First-principles data

Task: estimate the HSE06 result for Rb₂Li₄UO₆ (space group P3̄m1).
Answer: calculated energy gap 4.04 eV

Task: estimate the PBE result for SmRh₂In (space group Fm3̄m) (remark: 4f levels left out).
Answer: calculated energy gap 0.00 eV

Q: What does HSE06 give for CsBaUZrO₆ (space group P4̄2₁m)?
A: The calculated energy gap is 3.75 eV.

Q: What does r²SCAN+U give for Ba₂Fe₂O₅ (space group Imma)?
A: The calculated energy gap is 2.22 eV.

Q: What does HSE06 give for LiLu₂CuSe₄ (space group R3̄m)?
A: The calculated energy gap is 1.17 eV.

Task: estimate the r2SCAN result for EuCu2 (space group Imma).
Answer: calculated energy gap 0.00 eV

Q: What does HSE06 give for Tb₂Ti₂O₅S₂ (space group I4/mmm) (remark: 4f levels left out)?
A: The calculated energy gap is 1.84 eV.

Q: What does DD-r²SCANH with spin-orbit coupling give for BaP₂N₄ (space group P6₃22)?
A: The calculated energy gap is 4.92 eV.

Q: What does r²SCAN+D4 give for SiHIF2 (space group P21)?
A: The calculated energy gap is 5.21 eV.

Task: estimate the r2SCAN result for YRh₆SnB₂ (space group Fm3̄m).
Answer: calculated energy gap 0.00 eV

Q: What does r2SCAN give for CsSc₂Se₆ (space group Immm)?
A: The calculated energy gap is 0.00 eV.

Task: estimate the HSE06 result for SiH3Br (space group Cmc21).
Answer: calculated energy gap 6.00 eV